DFT results

Task: estimate the r2SCAN+rVV10 with HSE06 band edges result for a vacant selenium site in ordered RbSbSe1.5S0.5 in No. 1 (site at 0.93 0.46 0.93, multiplicity 1, Wyckoff letter a) (remark: further charges may be stable).
Answer: number of unpaired electrons per defect of charge +2 0.00, number of unpaired electrons per defect of charge +1 1 and number of unpaired electrons per defect of charge 0 0.00